1. EuCrAmSnO6 (F-43m), 151Eu Mössbauer spectrum: DFT-r2SCAN isomer shift against EuF3 (Eu) -9.8 mm/s, quadrupole coupling (Eu) 0.14 mm/s, field gradient Vzz (Eu) 0.114 ×10²¹ V/m², field gradient's asymmetry (Eu) 0.00
2. EuHgNaSb (F-43m), 151Eu Mössbauer effect: r2SCAN+rVV10 isomer shift against EuF3 (Eu) -9.8 mm/s, quadrupole coupling (Eu) 0.00 mm/s
3. EuZnSi (P63/mmc), 151Eu Mössbauer spectrum: DFT-r2SCAN isomer shift against EuF3 (Eu) -8.4 mm/s, quadrupole coupling (Eu) -1.34 mm/s, field gradient Vzz (Eu) -1.07 ×10²¹ V/m², field gradient's asymmetry (Eu) 0.00
4. Cl<sub>2</sub>Cs<sub>2</sub>EuI<sub>2</sub> (I4/mmm), 151Eu Mössbauer effect: r2SCAN+rVV10 isomer shift against EuF3 (Eu) -13.1 mm/s, quadrupole coupling (Eu) 7.14 mm/s, field gradient Vzz (Eu) 5.68 ×10²¹ V/m², field gradient's asymmetry (Eu) 0.00
5. EuI<sub>6</sub>Sn<sub>2</sub> (R-3m), 151Eu Mössbauer effect: r2SCAN+rVV10 isomer shift against EuF3 (Eu) -13.0 mm/s, quadrupole coupling (Eu) -0.45 mm/s, field gradient Vzz (Eu) -0.36 ×10²¹ V/m², field gradient's asymmetry (Eu) 0.00
6. Ba<sub>2</sub>EuO<sub>4</sub> (I4/mmm), 151Eu Mössbauer effect: DFT-r2SCAN isomer shift against EuF3 (Eu) 7.6 mm/s
7. tetragonal CsKEu2Sb2 (P4mm), 151Eu Mössbauer spectrum: r2SCAN+rVV10 isomer shift against EuF3 (Eu) -9.4 mm/s, quadrupole coupling (Eu) 6.34 mm/s, field gradient Vzz (Eu) 5.05 ×10²¹ V/m², field gradient's asymmetry (Eu) 0.07
8. Ba<sub>3</sub>EuO<sub>9</sub>Pa<sub>2</sub> (C2), 151Eu Mössbauer effect: DFT-r2SCAN isomer shift against EuF3 (Eu) -9.0 mm/s, quadrupole coupling (Eu) -9.39 mm/s, field gradient Vzz (Eu) -7.47 ×10²¹ V/m², field gradient's asymmetry (Eu) 0.83
9. CaEu(CN2)Cl2 (Cm), 151Eu Mössbauer spectrum: DFT-r2SCAN isomer shift against EuF3 (Eu) -13.2 mm/s, quadrupole coupling (Eu) 5.40 mm/s, field gradient Vzz (Eu) 4.29 ×10²¹ V/m², field gradient's asymmetry (Eu) 0.04
10. EuH<sub>6</sub>KN<sub>3</sub> (P2<sub>1</sub>/c), 151Eu Mössbauer effect: DFT-r2SCAN isomer shift against EuF3 (Eu) -10.3 mm/s, quadrupole coupling (Eu) -16.90 mm/s, field gradient Vzz (Eu) -13.5 ×10²¹ V/m², field gradient's asymmetry (Eu) 0.76
11. Be<sub>3</sub>EuO<sub>4</sub> (P-62c), 151Eu Mössbauer effect: DFT-r2SCAN isomer shift against EuF3 (Eu) -13.0 mm/s, quadrupole coupling (Eu) -11.88 mm/s, field gradient Vzz (Eu) -9.45 ×10²¹ V/m², field gradient's asymmetry (Eu) 0.00
12. CaEuO<sub>7</sub>P<sub>2</sub> (P-1), 151Eu Mössbauer effect: DFT-r2SCAN isomer shift against EuF3 (Eu) -14.7 mm/s, quadrupole coupling (Eu) -12.91 mm/s, field gradient Vzz (Eu) -10.3 ×10²¹ V/m², field gradient's asymmetry (Eu) 0.83